When ordered Sn0.25Si0.75 (space group #115) (under uniaxial strain of +2.25% in the [110] direction, other dimensions fixed) is calculated with revPBE, the energy relative to the unstrained cell is 4.286 meV/atom and the uniaxial stress, positive in tension is 2.494 GPa.

When FeNi3 (space group #47) is calculated with PBE, the density of states within about 0.2 eV of the Fermi level is 1.039 states/eV per atom, the mean Fermi velocity is 2.592 10⁵ m/s, the spin polarisation near the Fermi level is -69.16 %, the largest spin moment on one atom is 2.748 μB, the Drude plasma energy (mean over directions) is 5.758 eV and the resistivity times mean free path, ρλ (mean over directions) is 7.155 10⁻¹⁶ Ω m². Experimentally, FeNi3 (phase not stated) has an ordered moment of 2.97 μB (for Fe, ordered alloy, order about 0.9 assumed, neutron diffraction).

When Zr2NS (space group #123) is calculated with SevenNet-0 (machine-learned potential), the shear modulus (Hill average) is 51.39 GPa, the Young's modulus (Hill average) is 141.5 GPa, the elastic constant C11 is 259.0 GPa, the elastic constant C12 is 199.4 GPa, the elastic constant C13 is 116.6 GPa and the elastic constant C33 is 335.0 GPa.

When KCo2Zn9 (space group #191) is calculated with MACE-MPA-0 (machine-learned potential), the shear modulus (Hill average) is 16.65 GPa, the Young's modulus (Hill average) is 43.41 GPa, the elastic constant C11 is 63.60 GPa, the elastic constant C12 is 39.14 GPa, the elastic constant C13 is 26.06 GPa and the elastic constant C33 is 39.69 GPa.